First-principles data

## SrCa2O3 [Immm, No. 71]
r²SCAN results
volume per atom: 14.9 A^3/atom

## Gd3Ni6Si2 [Im-3m]
r²SCAN results
volume per atom: 15.3 A^3/atom

## TiRhSi [Pnma, No. 62]
r²SCAN results
volume per atom: 14.3 A^3/atom

## MgCd2Se2S [Cc, No. 9]
r²SCAN results
volume per atom: 26.7 A^3/atom